{"compound": "LuSBr", "space_group": "Pmmn", "method": "r2SCAN+rVV10", "elastic constant C44 [GPa]": 13.4, "elastic constant C55 [GPa]": 14.6, "elastic constant C66 [GPa]": 28.6}